First-principles data

Compound, Symmetry, Functional, Remark, Energy of mixing from ZrSe2 and TiSe2 in the P21/m structure [meV/atom]
Zr3TiSe8, Cm, HSE06, doubtful: the cell and its end members may not have kept one structure, 18.07